First-principles data

Calculations on the (100) surface of Co2Ni3Al2 (C2/m) (3.7 Å film) with PBEsol yield an E_surf of 2.5 J m⁻².
With PET-MAD-S 1.6 (machine-learned potential), we obtain for the (010) surface of orthorhombic Rh6CuAl5 (Cmmm) (6.3 Å film) an E_surf of 2.3 J m⁻².
Calculations on a (11-20) film of RuCu (about 8 Å thick, with Co for the outermost Ru) with BEEF-vdW yield a net magnetization of 0.4 μ_B/atom.
With HSE06, we obtain for orthorhombic Na2HgGeS4 (Fmm2) a theoretical band gap of 2.3 eV.
With r²SCAN, we obtain for tetragonal Pd7SnP2Te2 (I4/mmm) an a-axis length of 3.942 Å and a c-axis length of 28.71 Å.
With HSE06, we obtain for hexagonal KBaBi (P6_3/mmc) a theoretical band gap of 0.3 eV.
With PBEsol, we obtain for orthorhombic BaZnSn (Cmcm) a N(E) within ~0.4 eV of EF of 0.406 states/eV per atom.
Calculations on the (010) surface of orthorhombic WRuCu2Al6 (Amm2) (8.5 Å film) with HISS+SOC yield a N(E) within ~0.2 eV of EF of 0.266 states/eV per atom.
With HISS, we obtain for orthorhombic YNiGa2 (Cmcm) a N(E) within ~0.4 eV of EF of 0.310 states/eV per atom, a VRH shear modulus G of 54.62 GPa, an isotropic Young's modulus in the Voigt–Reuss–Hill (VRH) scheme of 139.1 GPa, a Poisson's ratio (Voigt–Reuss–Hill average) of 0.273, a vL (polycrystal) of 4.995 km/s and a polycrystalline transverse sound velocity of 2.791 km/s.
Calculations on the (010) surface of LaCo2Ga5 (Immm) (6.8 Å film) with r²SCAN yield a mean NN distance of 2.407 Å, a slab thickness between the outermost nuclei of 5.840 Å and a shortest interatomic contact of 2.243 Å.
Calculations on the (001) surface of VOF (P41212) (4.6 Å film) with r²SCAN yield a maximum atom-resolved spin moment of 1.644 Bohr magnetons.
Calculations on trigonal Ba3MnGe2O8 (P-3m1) with LDA yield a maximum atom-resolved spin moment of 4.293 Bohr magnetons.